r²SCAN gives TlBiP2S6 [P2_1] a C11 of 37.0 GPa, a C12 of 10.4 GPa, a C13 of 14.4 GPa, a C22 of 20.8 GPa, a C23 of 15.1 GPa and a C33 of 30.5 GPa. r2SCAN+U gives NiGaF6 [R-3] a square root of the per-axis mean-square displacement (MSD) of Ni at 0 K of 0.037 Å, a square root of the per-axis mean-square displacement (MSD) of Ga at 0 K of 0.037 Å and a square root of the per-axis mean-square displacement (MSD) of F at 0 K of 0.060 Å. HSE06 + spin-orbit coupling predicts that holes in CdZnSeS [P3m1] has a Seebeck coefficient α for a doping density of 1e+18/cm³ at 600 K of 561 μV/K, a Seebeck coefficient α for a doping density of 1e+19/cm³ at 600 K of 365 μV/K, a Seebeck coefficient α for a doping density of 1e+20/cm³ at 600 K of 190 μV/K and a Seebeck coefficient α for a doping density of 1e+21/cm³ at 600 K of 84 μV/K. r2SCAN + spin-orbit coupling predicts that HgCd4O5 [C2/m] (remark: The undoped crystal's own electrons and holes change the coefficient by 10 μV/K or more up to 10²¹ per cm³ at 300 K, up to 10²¹ at 600 K and up to 10²¹ at 900 K, and the second set's often at heavier doping and lower temperature too. Those values hang on the overlap, and on giving electrons and holes the same relaxation time. r2SCAN can close a real gap) has a Seebeck coeff. (intrinsic, 3rd most conductive direction, 300 K) of 33 μV/K, a Seebeck coeff. (intrinsic, 3rd most conductive direction, 600 K) of 24 μV/K and a Seebeck coeff. (intrinsic, 3rd most conductive direction, 900 K) of 11 μV/K. r²SCAN gives AgNi2VS4 [P-42m] an Ag phonon band center of 79 1/cm, a Ni phonon band center of 164 1/cm, a V phonon band center of 293 1/cm and a S phonon band center of 270 1/cm. r²SCAN gives RuIr3O8 [Immm] a Ru phonon band center of 272 1/cm, an Ir phonon band center of 211 1/cm and an O phonon band center of 543 1/cm. r²SCAN predicts that Dy2Pd2In [P4/mbm] has a resistivity ρ at 300 K of 34.0 micro-ohm cm. r²SCAN gives Cu2ZnSiTe2S2 [C2] a frequency of the most intense IR-active phonon of 458 1/cm, an intensity of the strongest infrared line of 529 km/mol, a total infrared intensity of 1942 km/mol and a highest polar LO phonon frequency of 477 1/cm. r²SCAN gives AgCuGa2Se4 [I-4] a clamped-ion dielectric permittivity ε(∞) of 8.94, a vibrational part of the static dielectric constant of 2.61, a refractive index n of 2.99, a linear birefringence of 0.006, a reflectance in the transparent region below the gap of 0.249 and an electronic part of the polarisability (α_el) of 32.3 Å³ per formula unit. HSE06 + spin-orbit coupling gives holes in BaSrMgSi2O7 [P21] (remark: The holes are so heavy that they may hop rather than move in bands, which the calculation assumes) a peak relaxation-time-normalized power factor at 300 K of 12 ×10¹⁰ W/(m K² s), a peak relaxation-time-normalized power factor at 600 K of 15 ×10¹⁰ W/(m K² s) and a peak relaxation-time-normalized power factor at 900 K of 15 ×10¹⁰ W/(m K² s). r²SCAN predicts that HfSb [P2_13] has a resistivity ρ at 300 K of 21.0 micro-ohm cm. r²SCAN gives La5Sb3Br [P63/mcm] a free-carrier plasma frequency of 2.3 eV, an RMS Fermi speed of 0.32 ×10⁶ m/s, a spin-summed density of states at the Fermi energy of 0.61 per eV per atom, an electron-phonon coupling parameter λ_ep of 0.35, an electron–phonon transport coupling constant λ_tr of 0.38 and a λ_tr-weighted median phonon energy of 11 meV. r2SCAN+rVV10 gives CuGaSnSe4 [I-4] (600 K) a lattice thermal conductivity along the a axis of 2.3 W m⁻¹ K⁻¹, a lattice thermal conductivity along [010] of 2.3 W m⁻¹ K⁻¹ and a κ_L along c of 2.7 W m⁻¹ K⁻¹. r²SCAN predicts that Zn3MoN4 [Pmn2_1] (600 K) has a frequency below which phonons contribute 50% of κ_L of 63 1/cm and a frequency below which phonons contribute 90% of κ_L of 144 1/cm. HSE gives NbSe2Cl2 [P-1] a clamped-ion dielectric permittivity ε(∞) of 5.38, a refractive index n of 2.32, a linear birefringence of 0.372, a reflectance in the transparent region below the gap of 0.158 and an electronic part of the polarisability (α_el) of 16.8 Å³ per formula unit. r²SCAN gives LuCuO2 [P6_3/mmc] (300 K) an upper cut-off frequency enclosing 50% of the integrated spectral thermal conductivity κ(ω) for 100 nm grains of 69 1/cm and an upper cut-off frequency enclosing 90% of the integrated spectral thermal conductivity κ(ω) for 100 nm grains of 169 1/cm. r²SCAN predicts that BaCaGa4O8 [Imm2] has a square root of the per-axis mean-square displacement (MSD) of Ba at 298 K of 0.100 Å, a square root of the per-axis mean-square displacement (MSD) of Ca at 298 K of 0.088 Å, a square root of the per-axis mean-square displacement (MSD) of Ga at 298 K of 0.076 Å and a square root of the per-axis mean-square displacement (MSD) of O at 298 K of 0.099 Å. r²SCAN gives cubic barium disilicide (300 K) a frequency below which phonons contribute 50% of κ_L of 45 1/cm and a frequency below which phonons contribute 90% of κ_L of 184 1/cm. r²SCAN predicts that dysprosium(III) sulfide [Pnma] (300 K) has a lattice thermal conductivity along the a axis of 2.0 W m⁻¹ K⁻¹, a lattice thermal conductivity along [010] of 3.9 W m⁻¹ K⁻¹ and a κ_L along c of 1.7 W m⁻¹ K⁻¹. r2SCAN + spin-orbit coupling gives electrons in Ba5Bi2O2 [C2/m] (remark: The undoped crystal's own electrons and holes change the coefficient by 10 μV/K or more up to 10¹⁸ per cm³ at 900 K, and the second set's often at heavier doping and lower temperature too. Those values hang on the gap, and on giving electrons and holes the same relaxation time. r2SCAN usually makes a gap too narrow. HSE06 gives these bands a gap of 1.11 eV) a peak relaxation-time-normalized power factor at 300 K of 6.5 ×10¹⁰ W/(m K² s), a peak relaxation-time-normalized power factor at 600 K of 20 ×10¹⁰ W/(m K² s) and a peak relaxation-time-normalized power factor at 900 K of 33 ×10¹⁰ W/(m K² s). r²SCAN predicts that CdCrO4 [Cmcm] has a clamped-ion dielectric permittivity ε(∞) of 3.87, a vibrational part of the static dielectric constant of 4.19, a refractive index n of 1.97, a linear birefringence of 0.152, a reflectance in the transparent region below the gap of 0.106 and an electronic part of the polarisability (α_el) of 10.0 Å³ per formula unit. r2SCAN+U predicts that BaCrP2O7 [P-1] (600 K) has a phonon thermal conductivity (κ_ph) of 1.3 W m⁻¹ K⁻¹, a lattice thermal conductivity without isotope scattering of 1.3 W m⁻¹ K⁻¹, a κ_ph with boundary scattering for 100 nm grains of 1.2 W m⁻¹ K⁻¹, a thermal diffusivity due to phonons of 0.46 mm²/s, a ρc_v of 2.72 MJ/(m³ K) and a heat-capacity-weighted anharmonic phonon linewidth as a percentage of frequency of 5.6. r²SCAN predicts that orthorhombic magnesium germanium nitride has a position of the strongest Raman peak of 596 1/cm, an integrated intensity of the strongest Raman line as a percentage of the total of 52, a differential Raman cross section per unit volume of the strongest line of 170 ×10⁻⁹ per cm per sr, a differential Raman cross section per unit volume summed over all lines of 320 ×10⁻⁹ per cm per sr and an average electronic dielectric constant of 4.64. r²SCAN gives MgCr4Se8 [F-43m] (600 K) a median free path of the heat carriers of 28 nm, a median phonon group velocity (heat-carrying modes) of 1.8 km/s and a median τ_ph (heat carriers) of 13 ps.